Computed values

MACE-MPA-0 (machine-learned potential) run on Ti5Cr in Cmmm, (100) slab, film 6.7 angstroms in thickness finished: surface energy = 1.67 J/m2
r2SCAN meta-GGA run on pyrite-type ZnO2, (110) slab, film 5.2 angstroms in thickness finished: ionization energy = 5.47 eV
DFT-LDA run on Mo8P5 in Pm finished: density of states within about 0.4 eV of the Fermi level = 0.561 states/eV per atom
HSE06 hybrid DFT run on Pb2SeTe in Pmn21, (110) surface, 12.6 Å film finished: ionization energy = 4.87 eV
HSE06 hybrid DFT run on YbIr in Pm-3m (remark: doubtful: it includes the strain energy of another functional's geometry) finished: formation energy = -0.11 eV/atom
r2SCAN meta-GGA run on TiIrAl3 in Pm-3m, point defect Ir_Ti^{0}, calculated in a cell of 30 atoms finished: density of states within about 0.4 eV of the Fermi level = 0.481 states/eV per atom, spin polarisation near the Fermi level = 26.22 %, net spin moment of the cell = 6.441 μB, largest spin moment on one atom = 0.905 μB
r²SCAN+D3(BJ)-ATM run on ScAuIn in P6_3/mmc, (10-10) slab, film 8.3 angstroms in thickness finished: work function = 3.19 eV
optB88-vdW run on ordered Mg0.5Cd0.5Se0.5Te0.5 in I2_12_12_1 (remark: doubtful: it includes the strain energy of another functional's geometry) finished: formation energy = -0.81 eV/atom
HSE06 hybrid DFT run on Sr2ZrGeO6 in Fm-3m, point defect Sn_Ge, 1 out of 4 (remark: doubtful: it includes the strain energy of another functional's geometry) finished: substitution energy = 0.92 eV
r²SCAN+SOC run on Y5PtZn4 in P4/mmm, (110) slab, film 5.0 angstroms in thickness (remark: doubtful: it includes the strain energy of another functional's geometry) finished: surface energy = 1.19 J/m2
PET-MAD-S 1.6 (machine-learned potential) run on FrSeO2F in P2_1/m (remark: doubtful: it relaxed to a cell whose proportions differ from the given one's by over 8%) finished: shear modulus (Hill average) = 8.59 GPa, Young's modulus (Hill average) = 22.12 GPa, Poisson's ratio (Hill average) = 0.288, longitudinal speed of sound in a polycrystal = 2.450 km/s, transverse speed of sound in a polycrystal = 1.336 km/s, elastic Debye temperature = 153.0 K
r2SCAN meta-GGA run on Pd6CuGa5 in P2/m, (001) surface, 18.4 Å film finished: surface energy = 1.00 J/m2